First-principles data

- Y$_{2}$PdIn$_{8}$ (P4/mmm), substitutional tin impurity at the indium site (Sn$_{\mathrm{In}}$) (site 1 of 3), 1-in-24 replacement: SG4 DOS near E$_{F}$ (about ±0.4 eV) 0.379 states/eV per atom
- Ru$_{6}$GeSi$_{5}$ (Pmmm), substitutional silver impurity at the ruthenium site (Ag$_{\mathrm{Ru}}$) (14-fold site), 1-in-12 replacement: HSE06 DOS near E$_{F}$ (about ±0.4 eV) 0.244 states/eV per atom
- Ir$_{7}$Cu (Fm$\bar{3}$m), neutral iridium-on-copper antisite defect (Ir$_{\mathrm{Cu}}$), cell size N$_{atoms}$ = 32: vdW-DF3-opt2 DOS near E$_{F}$ (about ±0.4 eV) 1.036 states/eV per atom
- Mg3Ga (Cmcm): M06-SX DOS near E$_{F}$ (about ±0.4 eV) 0.239 states/eV per atom